{"formula": "Al3PAs2", "sg": "Cmc21", "case": "uniaxial [010] strain of +1.5%", "xc": "PBEsol+D3", "calculated band gap Eg [eV]": 1.59}
{"formula": "Mo2Se3S", "case": "two-dimensional structure", "xc": "HSE06@PBE", "calculated band gap Eg [eV]": 2.11}